Simulation summary

When TlICl (I4/mmm) is calculated with r2SCAN+rVV10, the principal EFG component Vzz at the Cl site is 4.42 ×10²¹ V/m², the (Vxx − Vyy)/Vzz at the Cl site is 0.00, the absolute value of eQV_zz/h at the chlorine nucleus is 8.74 MHz and the highest ν_NQR(Cl) is 4.37 MHz.
We ran r2SCAN+rVV10 on Cs2KLuSb2 (Ibam) and found that its principal EFG component Vzz at the Sb site is 5.92 ×10²¹ V/m², its (Vxx − Vyy)/Vzz at the Sb site is 0.29, its absolute value of eQV_zz/h at the antimony nucleus is 77.7 MHz and its highest ν_NQR(Sb) is 22.9 MHz.
We ran DFT-r2SCAN on orthorhombic CePd₂Ga (Pnma, no. 62) and found that its principal EFG component Vzz at the Pd site is -8.33 ×10²¹ V/m², its (Vxx − Vyy)/Vzz at the Pd site is 0.85, its absolute value of eQV_zz/h at the palladium nucleus is 133 MHz, its highest ν_NQR(Pd) is 36.0 MHz, its principal EFG component Vzz at the Ga site is 5.68 ×10²¹ V/m² and its (Vxx − Vyy)/Vzz at the Ga site is 0.08.
When rhombohedral CuInS₂ (R3m, no. 160) is calculated with DFT-r2SCAN, the principal EFG component Vzz at the Cu site is 7.30 ×10²¹ V/m², the (Vxx − Vyy)/Vzz at the Cu site is 0.00, the absolute value of eQV_zz/h at the copper nucleus is 38.9 MHz, the highest ν_NQR(Cu) is 19.4 MHz, the principal EFG component Vzz at the In site is -11.6 ×10²¹ V/m² and the (Vxx − Vyy)/Vzz at the In site is 0.00.
We ran DFT-r2SCAN on monoclinic LiSr₆Ru₂O₁₂ (C2/m, no. 12) and found that its principal EFG component Vzz at the Li site is 0.05 ×10²¹ V/m², its (Vxx − Vyy)/Vzz at the Li site is 0.88, its absolute value of eQV_zz/h at the lithium nucleus is 0.046 MHz, its highest ν_NQR(Li) is 0.026 MHz, its principal EFG component Vzz at the Ru site is -0.95 ×10²¹ V/m² and its (Vxx − Vyy)/Vzz at the Ru site is 0.09.
When La3Ni4Ga4 (I-43m) is calculated with DFT-r2SCAN, the principal EFG component Vzz at the La site is -22.8 ×10²¹ V/m², the (Vxx − Vyy)/Vzz at the La site is 0.00, the absolute value of eQV_zz/h at the lanthanum nucleus is 114 MHz, the highest ν_NQR(La) is 24.4 MHz, the principal EFG component Vzz at the Ni site is -0.60 ×10²¹ V/m² and the (Vxx − Vyy)/Vzz at the Ni site is 0.00.
We ran DFT-r2SCAN on hexagonal Sc₁₀Ga₃Ge₃ (P6̄2m, no. 189) and found that its principal EFG component Vzz at the Ga site is 8.28 ×10²¹ V/m², its (Vxx − Vyy)/Vzz at the Ga site is 0.13, its absolute value of eQV_zz/h at the gallium nucleus is 34.2 MHz, its highest ν_NQR(Ga) is 17.2 MHz, its principal EFG component Vzz at the Ge site is 8.63 ×10²¹ V/m² and its (Vxx − Vyy)/Vzz at the Ge site is 0.07.
We ran DFT-r2SCAN on tetragonal YNiCuSn₂ (I4̄m2, no. 119) and found that its principal EFG component Vzz at the Cu site is 0.20 ×10²¹ V/m², its (Vxx − Vyy)/Vzz at the Cu site is 0.00, its absolute value of eQV_zz/h at the copper nucleus is 1.04 MHz, its highest ν_NQR(Cu) is 0.519 MHz, its principal EFG component Vzz at the Sn site is 10.7 ×10²¹ V/m² and its (Vxx − Vyy)/Vzz at the Sn site is 0.42.
We ran DFT-r2SCAN on tetragonal Ca₂CuIn₈ (P4/mmm, no. 123) and found that its principal EFG component Vzz at the Ca site is 0.26 ×10²¹ V/m², its (Vxx − Vyy)/Vzz at the Ca site is 0.00, its absolute value of eQV_zz/h at the calcium nucleus is 0.253 MHz, its highest ν_NQR(Ca) is 0.054 MHz, its principal EFG component Vzz at the Cu site is -0.28 ×10²¹ V/m² and its (Vxx − Vyy)/Vzz at the Cu site is 0.00.
When Ba4SnTe5 (I4) is calculated with r2SCAN+rVV10, the principal EFG component Vzz at the Ba site is -1.63 ×10²¹ V/m², the (Vxx − Vyy)/Vzz at the Ba site is 1, the absolute value of eQV_zz/h at the barium nucleus is 9.28 MHz, the highest ν_NQR(Ba) is 5.35 MHz, the principal EFG component Vzz at the Sn site is -10.8 ×10²¹ V/m² and the (Vxx − Vyy)/Vzz at the Sn site is 0.00.
When rhombohedral KIBrF (R3m, no. 160) is calculated with r2SCAN+rVV10, the principal EFG component Vzz at the K site is 1.70 ×10²¹ V/m², the (Vxx − Vyy)/Vzz at the K site is 0.00, the absolute value of eQV_zz/h at the potassium nucleus is 2.48 MHz, the highest ν_NQR(K) is 1.24 MHz, the principal EFG component Vzz at the I site is 187 ×10²¹ V/m² and the (Vxx − Vyy)/Vzz at the I site is 0.00.
We ran r2SCAN+U on trigonal Rb₃SrNp₂O₉ (P3m1, no. 156) and found that its principal EFG component Vzz at the Sr site is -1.99 ×10²¹ V/m², its (Vxx − Vyy)/Vzz at the Sr site is 0.00, its absolute value of eQV_zz/h at the strontium nucleus is 14.7 MHz and its highest ν_NQR(Sr) is 2.45 MHz.
When CoRu4Al5 (P4/mmm) is calculated with DFT-r2SCAN, the principal EFG component Vzz at the Co site is -3.24 ×10²¹ V/m², the (Vxx − Vyy)/Vzz at the Co site is 0.77, the absolute value of eQV_zz/h at the cobalt nucleus is 32.9 MHz and the highest ν_NQR(Co) is 6.60 MHz.
We ran r2SCAN+U+rVV10 on rhombohedral Fr₂VI₆ (R3̄m, no. 166) and found that its principal EFG component Vzz at the Fr site is 0.67 ×10²¹ V/m², its (Vxx − Vyy)/Vzz at the Fr site is 0.00, its principal EFG component Vzz at the V site is 7.00 ×10²¹ V/m², its (Vxx − Vyy)/Vzz at the V site is 0.00, its absolute value of eQV_zz/h at the vanadium nucleus is 8.80 MHz and its highest ν_NQR(V) is 1.89 MHz.
When monoclinic AgIrBr₄ (C2/m, no. 12) is calculated with r2SCAN+rVV10, the principal EFG component Vzz at the Ag site is 7.29 ×10²¹ V/m² and the (Vxx − Vyy)/Vzz at the Ag site is 0.51.
We ran DFT-r2SCAN on monoclinic Rb₅GdCr₄O₁₆ (P2/m, no. 10) and found that its principal EFG component Vzz at the Gd site is -22.0 ×10²¹ V/m², its (Vxx − Vyy)/Vzz at the Gd site is 0.18, its absolute value of eQV_zz/h at the gadolinium nucleus is 674 MHz and its highest ν_NQR(Gd) is 339 MHz.
When TaRh6Sn (P4/mmm) is calculated with DFT-r2SCAN, the principal EFG component Vzz at the Ta site is -1.36 ×10²¹ V/m², the (Vxx − Vyy)/Vzz at the Ta site is 0.00, the absolute value of eQV_zz/h at the tantalum nucleus is 104 MHz, the highest ν_NQR(Ta) is 22.3 MHz, the principal EFG component Vzz at the Sn site is 2.88 ×10²¹ V/m² and the (Vxx − Vyy)/Vzz at the Sn site is 0.00.
We ran DFT-r2SCAN on tetragonal CaY₄Pd₁₅ (P4/mmm, no. 123) and found that its principal EFG component Vzz at the Ca site is 0.05 ×10²¹ V/m², its (Vxx − Vyy)/Vzz at the Ca site is 0.00, its absolute value of eQV_zz/h at the calcium nucleus is 0.052 MHz and its highest ν_NQR(Ca) is 0.011 MHz.
We ran DFT-r2SCAN on hexagonal ZrTa₂AlC₂ (P6₃/mmc, no. 194) and found that its principal EFG component Vzz at the C site is 0.24 ×10²¹ V/m² and its (Vxx − Vyy)/Vzz at the C site is 0.00.
When orthorhombic K₄Cd₂PbSn (Amm2, no. 38) is calculated with DFT-r2SCAN, the principal EFG component Vzz at the Cd site is -23.3 ×10²¹ V/m², the (Vxx − Vyy)/Vzz at the Cd site is 0.19, the principal EFG component Vzz at the Pb site is 14.9 ×10²¹ V/m², the (Vxx − Vyy)/Vzz at the Pb site is 0.96, the principal EFG component Vzz at the Sn site is -5.06 ×10²¹ V/m² and the (Vxx − Vyy)/Vzz at the Sn site is 0.75.
We ran DFT-r2SCAN on HfNbSnC (P63mc) and found that its principal EFG component Vzz at the Hf site is 10.9 ×10²¹ V/m², its (Vxx − Vyy)/Vzz at the Hf site is 0.00, its absolute value of eQV_zz/h at the hafnium nucleus is 885 MHz, its highest ν_NQR(Hf) is 190 MHz, its principal EFG component Vzz at the Nb site is 0.98 ×10²¹ V/m² and its (Vxx − Vyy)/Vzz at the Nb site is 0.00.
We ran r2SCAN+U on triclinic CoFe₂V₃(PO₄)₆ (P1, no. 1) and found that its principal EFG component Vzz at the Co site is 10.0 ×10²¹ V/m², its (Vxx − Vyy)/Vzz at the Co site is 0.29, its absolute value of eQV_zz/h at the cobalt nucleus is 102 MHz and its highest ν_NQR(Co) is 21.6 MHz.
We ran r2SCAN+rVV10 on rhombohedral Rb₃NaU₃S₈ (R3̄m, no. 166) and found that its principal EFG component Vzz at the Rb site is -5.29 ×10²¹ V/m², its (Vxx − Vyy)/Vzz at the Rb site is 0.76, its absolute value of eQV_zz/h at the rubidium nucleus is 17.1 MHz, its highest ν_NQR(Rb) is 9.31 MHz, its principal EFG component Vzz at the Na site is 0.43 ×10²¹ V/m² and its (Vxx − Vyy)/Vzz at the Na site is 0.00.
When orthorhombic BaAgScSe₃ (Pnma, no. 62) is calculated with r2SCAN+rVV10, the principal EFG component Vzz at the Sc site is -1.80 ×10²¹ V/m², the (Vxx − Vyy)/Vzz at the Sc site is 0.55, the absolute value of eQV_zz/h at the scandium nucleus is 9.58 MHz and the highest ν_NQR(Sc) is 1.99 MHz.
When BaCuGaGe2 (I-4m2) is calculated with DFT-r2SCAN, the principal EFG component Vzz at the Ba site is 3.76 ×10²¹ V/m², the (Vxx − Vyy)/Vzz at the Ba site is 0.00, the absolute value of eQV_zz/h at the barium nucleus is 21.4 MHz, the highest ν_NQR(Ba) is 10.7 MHz, the principal EFG component Vzz at the Cu site is -1.68 ×10²¹ V/m² and the (Vxx − Vyy)/Vzz at the Cu site is 0.00.
When orthorhombic CaIr₂In₅ (Immm, no. 71) is calculated with DFT-r2SCAN, the principal EFG component Vzz at the Ca site is 3.13 ×10²¹ V/m², the (Vxx − Vyy)/Vzz at the Ca site is 0.39, the absolute value of eQV_zz/h at the calcium nucleus is 3.08 MHz and the highest ν_NQR(Ca) is 0.650 MHz.
When tetragonal SrAc₂H₄S₂ (I4/mmm, no. 139) is calculated with DFT-r2SCAN, the principal EFG component Vzz at the H site is 0.031 ×10²¹ V/m², the (Vxx − Vyy)/Vzz at the H site is 0.18, the absolute value of eQV_zz/h at the hydrogen nucleus is 0.0022 MHz, the highest ν_NQR(H) is 0.0017 MHz, the principal EFG component Vzz at the S site is -0.61 ×10²¹ V/m² and the (Vxx − Vyy)/Vzz at the S site is 0.00.
When monoclinic ZnH₂C₄O₄ (C2/c, no. 15) is calculated with DFT-r2SCAN, the principal EFG component Vzz at the Zn site is -0.96 ×10²¹ V/m², the (Vxx − Vyy)/Vzz at the Zn site is 0.50, the absolute value of eQV_zz/h at the zinc nucleus is 2.83 MHz, the highest ν_NQR(Zn) is 0.813 MHz, the principal EFG component Vzz at the H site is 2.74 ×10²¹ V/m² and the (Vxx − Vyy)/Vzz at the H site is 0.05.
When YbNiAl2 (Cmcm) is calculated with DFT-r2SCAN, the principal EFG component Vzz at the Ni site is -1.73 ×10²¹ V/m², the (Vxx − Vyy)/Vzz at the Ni site is 0.39, the absolute value of eQV_zz/h at the nickel nucleus is 6.77 MHz, the highest ν_NQR(Ni) is 3.47 MHz, the principal EFG component Vzz at the Al site is 2.24 ×10²¹ V/m² and the (Vxx − Vyy)/Vzz at the Al site is 0.19.
When rhombohedral K₃MnCrO₈ (R3m, no. 160) is calculated with DFT-r2SCAN, the principal EFG component Vzz at the Mn site is -0.38 ×10²¹ V/m², the (Vxx − Vyy)/Vzz at the Mn site is 0.00, the absolute value of eQV_zz/h at the manganese nucleus is 3.04 MHz, the highest ν_NQR(Mn) is 0.912 MHz, the principal EFG component Vzz at the Cr site is -0.94 ×10²¹ V/m² and the (Vxx − Vyy)/Vzz at the Cr site is 0.00.
When monoclinic LiAgInF₅ (C2/c, no. 15) is calculated with DFT-r2SCAN, the principal EFG component Vzz at the Li site is 0.05 ×10²¹ V/m², the (Vxx − Vyy)/Vzz at the Li site is 0.10, the absolute value of eQV_zz/h at the lithium nucleus is 0.048 MHz, the highest ν_NQR(Li) is 0.024 MHz, the principal EFG component Vzz at the Ag site is 9.50 ×10²¹ V/m² and the (Vxx − Vyy)/Vzz at the Ag site is 0.28.
We ran r2SCAN+rVV10 on LaYO2Br2 (P4mm) and found that its principal EFG component Vzz at the O site is -1.36 ×10²¹ V/m², its (Vxx − Vyy)/Vzz at the O site is 0.30, its absolute value of eQV_zz/h at the oxygen nucleus is 0.840 MHz and its highest ν_NQR(O) is 0.248 MHz.